Calculated properties

Formula & Symmetry & System & Method & Result \\
\hline
In4Ga3O9(AsO4) & R-3 & - & HSE06 & computed band gap 3.37 eV \\
Cd2ZnSe3 & Pnma & - & r²SCAN+rVV10 & bulk modulus 53 GPa \\
Au$_{6}$Mg$_{2}$Pd$_{17}$Ti$_{3}$ & P$\bar{1}$, triclinic & - & r2SCAN & shear modulus 55 GPa; Young's modulus 149 GPa \\
HfIrLaO$_{6}$Sr & Pc, monoclinic & - & r2SCAN & shear modulus 69 GPa; Young's modulus 185 GPa \\
N$_{2}$O$_{3}$RbTi$_{4}$ & R$\bar{3}$m, rhombohedral & - & r²SCAN+rVV10 & volume 10.9 Å³/atom \\
CCaY$_{2}$ & R$\bar{3}$m, rhombohedral & - & r2SCAN & volume 27.6 Å³/atom \\
Hf2TaC2Te & P-3m1 & - & r2SCAN & density 12.44 g/cm³; cohesive energy 7.14 eV/atom; states at Fermi level 0.329 per eV per atom \\
ScAl(BO3)2 & R-3 & - & HSE06 & computed band gap 6.46 eV \\
Cd$_{2}$N$_{4}$SiZr & Pc, monoclinic & C incorporated on the N sublattice & the study of a defect (r²SCAN, against HSE06's band edges) & defect's formation energy in mid-gap, under the growth that favours it 4.21 eV \\
Gd16MnSi7O40 & P1 & - & r2SCAN & volume 13.0 Å³/atom \\
As$_{4}$BaCsIr$_{4}$ & P4/mmm, tetragonal & - & r2SCAN & density 9.74 g/cm³; energy above competing phases 13 meV/atom; cohesive energy 4.92 eV/atom; states at Fermi level 0.57 per eV per atom \\
Eu6ClF13 & P3 & - & HSE06 & computed band gap 0.00 eV \\
Al$_{4}$Ga$_{2}$O$_{9}$ & C2/m, monoclinic & - & HSE06 & computed band gap 5.53 eV \\
ordered Sr$_{0.5}$Ca$_{0.5}$Te$_{0.5}$Se$_{0.5}$ & Pmmn, orthorhombic & - & the study of doping limits (r²SCAN+rVV10, against HSE06's band edges) & n-type doping limit below the conduction-band bottom -1.25 eV; p-type doping limit above the valence-band top -0.57 eV; higher doping limit -0.57 eV \\
Nb$_{8}$P$_{4}$Se$_{8}$Tl & P$\bar{6}$m2, hexagonal & - & r²SCAN+rVV10 & volume 22.3 Å³/atom \\
beta-HfNBr & R-3m & Se on Br's site & r²SCAN+rVV10, against HSE06's band edges & defect's acceptor level, above the valence-band top 0.87 eV; defect's deepest level, from the nearer band edge 0.87 eV; peak of the defect's emission 1.29 eV; defect's classical barrier to capture 0.66 eV \\
FeNiP(101) & P4/nmm, tetragonal & - & r2SCAN & work function 4.72 eV \\
Rb$_{2}$Sc$_{6}$Se$_{9}$ & P$\bar{3}$1m, trigonal & - & r2SCAN & bulk modulus 43 GPa \\
MnO$_{6}$SbSr$_{2}$ & I4/m, tetragonal & - & r²SCAN+U & computed band gap 0.81 eV \\
Ni3Ir2Zn4GeSb & P3m1 & - & r2SCAN & volume 14.4 Å³/atom \\
Ba$_{3}$S$_{7}$Zr$_{2}$ & Cmcm, orthorhombic & - & r²SCAN+rVV10 & density 4.28 g/cm³; energy above competing phases 93 meV/atom; cohesive energy 5.47 eV/atom \\
TlZr2AsSe2 & P-6m2 & - & r²SCAN+rVV10 & density 7.10 g/cm³; energy above competing phases 29 meV/atom; cohesive energy 5.03 eV/atom; states at Fermi level 0.39 per eV per atom \\
CaN$_{4}$Na$_{2}$Os & I$\bar{4}$2m, tetragonal & - & r2SCAN & net moment 0.00 μB/atom \\
ThNiCu & Pnma & - & PBEsol & density 11.24 g/cm³; states at Fermi level 0.70 per eV per atom \\